{"compound": "RuFeNiAl", "space_group": "F-43m", "system": "-1.6% uniaxial strain along [111]", "method": "MACE-MPA-0 (machine-learned potential)", "total energy per atom referenced to zero strain [meV/atom]": 3.110, "uniaxial stress (tension positive) [GPa]": -4.932}
{"compound": "PbSiP2", "space_group": "P3m1", "system": "-0.5% (0001) biaxial strain", "method": "PBE+D3(BJ)", "total energy per atom referenced to zero strain [meV/atom]": 0.585, "mean in-plane stress σ∥ (positive = tensile) [GPa]": -0.661}
{"compound": "4H-SiC", "system": "-0.75% (0001) biaxial strain", "method": "GFN1-xTB (tight binding)", "total energy per atom referenced to zero strain [meV/atom]": 1.988, "mean in-plane stress σ∥ (positive = tensile) [GPa]": -3.796}
{"compound": "Ruddlesden-Popper TiSr2O4", "system": "+2% uniaxial deformation along [100], cell otherwise fixed", "method": "r²SCAN", "total energy per atom referenced to zero strain [meV/atom]": 3.900, "uniaxial stress (tension positive) [GPa]": 4.772}
{"compound": "CuMgP", "space_group": "Pnma", "system": "under +1.5% shear between [100] and [001]", "method": "PET-MAD-S 1.6 (machine-learned potential)", "total energy per atom referenced to zero strain [meV/atom]": 0.513, "shear stress σs [GPa]": 0.771}
{"compound": "WHfN2", "space_group": "P-6", "system": "-1.5% (0001) biaxial strain", "method": "PET-OMat-S (machine-learned potential)", "total energy per atom referenced to zero strain [meV/atom]": 9.977, "mean in-plane stress σ∥ (positive = tensile) [GPa]": -9.301}
{"compound": "GaInSSe", "system": "ultrathin sheet, under an in-plane biaxial strain of +1%", "method": "PET-OMat-S (machine-learned potential)", "total energy per atom referenced to zero strain [meV/atom]": 1.462, "mean in-plane stress (σxx + σyy)/2 (negative in compression) [N/m]": 0.709}
{"compound": "Al5InN6", "space_group": "P-3m1", "system": "+5.4% shear strain between [1-100] and [0001]", "method": "LDA", "total energy per atom referenced to zero strain [meV/atom]": 13.78, "shear stress σs [GPa]": 9.291}
{"compound": "antiferrodistortive TiSrO3", "system": "-1.5% (001) biaxial strain", "method": "PBEsol", "total energy per atom referenced to zero strain [meV/atom]": 5.872, "mean in-plane stress σ∥ (positive = tensile) [GPa]": -5.136}
{"compound": "Ga2In2SSe3", "space_group": "P3m1", "system": "-3% uniaxial deformation along [11-20], cell otherwise fixed", "method": "PBEsol+D3", "total energy per atom referenced to zero strain [meV/atom]": 6.011, "uniaxial stress (tension positive) [GPa]": -2.618}
{"compound": "PbCl2", "system": "ultrathin sheet, under an in-plane biaxial strain of +1.5%", "method": "PBE", "total energy per atom referenced to zero strain [meV/atom]": 1.702, "mean in-plane stress (σxx + σyy)/2 (negative in compression) [N/m]": 0.315}
{"compound": "TiZrSi4", "space_group": "F222", "system": "under +1.5% shear between [100] and [010]", "method": "PET-MAD-S 1.6 (machine-learned potential)", "total energy per atom referenced to zero strain [meV/atom]": 0.683, "shear stress σs [GPa]": 0.994}
{"compound": "AlInSb2", "space_group": "P-4m2", "system": "-2.25% (001) biaxial strain", "method": "PBE", "total energy per atom referenced to zero strain [meV/atom]": 7.266, "mean in-plane stress σ∥ (positive = tensile) [GPa]": -1.620}
{"compound": "HgCdSSe", "space_group": "R3m", "system": "[0001] axis strained uniaxially by -0.5%", "method": "Stillinger-Weber (force field)", "total energy per atom referenced to zero strain [meV/atom]": 0.173, "uniaxial stress (tension positive) [GPa]": -0.455}
{"compound": "Hg2SeTe", "space_group": "P-4m2", "system": "[001] axis strained uniaxially by -4.5%", "method": "revTPSS", "total energy per atom referenced to zero strain [meV/atom]": 3.472, "uniaxial stress (tension positive) [GPa]": -0.728}
{"compound": "NaInS2", "space_group": "R-3m", "system": "-1.2% biaxial strain in the (0001) plane", "method": "PET-OMat-S+D3(BJ) (machine-learned potential)", "total energy per atom referenced to zero strain [meV/atom]": 2.413, "mean in-plane stress σ∥ (positive = tensile) [GPa]": -1.620}
{"compound": "YLuSi2O7", "space_group": "C2", "system": "+1.6% biaxial strain in the (001) plane", "method": "PBE", "total energy per atom referenced to zero strain [meV/atom]": 4.003, "mean in-plane stress σ∥ (positive = tensile) [GPa]": 3.200}
{"compound": "Ga2CaAs2", "space_group": "R-3m", "system": "[11-20] axis strained uniaxially by -1%", "method": "PET-OMAD-S (machine-learned potential)", "total energy per atom referenced to zero strain [meV/atom]": 0.728, "uniaxial stress (tension positive) [GPa]": -1.014}
{"compound": "GeHf2O6", "space_group": "C222", "system": "+1.5% equibiaxial strain in (100), other strain components zero", "method": "PET-OMat-S (machine-learned potential)", "total energy per atom referenced to zero strain [meV/atom]": 5.179, "mean in-plane stress σ∥ (positive = tensile) [GPa]": 2.454}
{"compound": "FeCoPdNi", "space_group": "Pmmm", "system": "+1.5% biaxial strain in the (100) plane", "method": "EAM (force field)", "total energy per atom referenced to zero strain [meV/atom]": 1.982, "mean in-plane stress σ∥ (positive = tensile) [GPa]": 1.609}
{"compound": "ZnCdSSe", "space_group": "R3m", "system": "-1% (0001) biaxial strain", "method": "Stillinger-Weber (force field)", "total energy per atom referenced to zero strain [meV/atom]": 1.974, "mean in-plane stress σ∥ (positive = tensile) [GPa]": -1.353}
{"compound": "Ge3Si5", "space_group": "Cm", "system": "+3% biaxial strain in the (100) plane, other dimensions held", "method": "PET-OMat-S (machine-learned potential)", "total energy per atom referenced to zero strain [meV/atom]": 21.02, "mean in-plane stress σ∥ (positive = tensile) [GPa]": 4.669}
{"compound": "Mg4SiGe", "space_group": "R-3m", "system": "-0.8% (0001) biaxial strain", "method": "PBE", "total energy per atom referenced to zero strain [meV/atom]": 1.143, "mean in-plane stress σ∥ (positive = tensile) [GPa]": -1.036}
{"compound": "GaIn3P4", "space_group": "P-4m2", "system": "+1.6% (001) biaxial strain", "method": "MACE-MPA-0+D3(BJ) (machine-learned potential)", "total energy per atom referenced to zero strain [meV/atom]": 3.332, "mean in-plane stress σ∥ (positive = tensile) [GPa]": 1.320}